Calculated properties

Formula  Symmetry  Case  Theory  Mean LTC at 300 K (phonon Boltzmann equation, machine-learned force field) [W/(m K)]  Lattice thermal conductivity along the most conductive direction at 300 K from the Boltzmann transport equation with a machine-learned potential [W/(m K)]  Lattice thermal conductivity along the least conductive direction at 300 K (BTE, machine-learned potential) [W/(m K)]  max-to-min anisotropy ratio of the phonon thermal conductivity at 300 K from BTE calculations with a machine-learned force field  Average lattice thermal conductivity without isotope scattering at 300 K from the Boltzmann transport equation with a machine-learned interatomic potential [W/(m K)]  Mean relative phonon linewidth at 300 K (BTE, machine-learning potential) [%]
GaMoO3  C2/m, No. 12  temperature: 300  Boltzmann equation in PET-OMat, on a structure that the potential relaxed and DFT didn't  33.19  47.26  23.25  2.03  34.71  0.60
Ba3TiO5  P4/ncc  temperature: 300  Boltzmann equation in PET-MAD, on a structure that the potential relaxed and DFT didn't  1.31  1.36  1.28  1.06  1.31  5.43
BaMgPt2O6  R-3, No. 148  temperature: 300  Boltzmann equation in PET-MAD, on a structure that the potential relaxed and DFT didn't  9.89  12.67  4.33  2.93  10.02  1.07
CuAu-ordered Ga0.5Al0.5N  P-4m2, No. 115  temperature: 300, grain: 20  Boltzmann equation in PET-MAD, on a structure that the potential relaxed and DFT didn't  139.55  150.03  118.58  1.27  149.12  0.30
CsGaSi7Te12  P1, No. 1  temperature: 300  Boltzmann equation in PET-MAD, on a structure that the potential relaxed and DFT didn't  0.22  0.24  0.20  1.22  0.22  4.24
Nd2NiSiO6  R-3, No. 148  temperature: 300  Boltzmann equation in PET-OMat, on a structure that the potential relaxed and DFT didn't  2.24  2.38  2.17  1.10  2.25  4.25
CaHf5TiTaCo7Sb8  R3m, No. 160  temperature: 300  Boltzmann equation in PET-MAD, on a structure that the potential relaxed and DFT didn't  6.19  8.00  2.55  3.14  6.23  0.60
CdSbP  P4_1, No. 76  temperature: 300  Boltzmann equation in PET-MAD, on a structure that the potential relaxed and DFT didn't  1.85  1.89  1.83  1.03  1.86  1.68